C on P's site in zinc-blende InP [F-43m] (charge -1) was studied in r2SCAN, where its C-In bond length (4 nearest In atoms) equals 2.24 angstrom and its C–In bond-stretching stiffness for each of the 4 In atoms closest to C equals 7.0 eV/Å².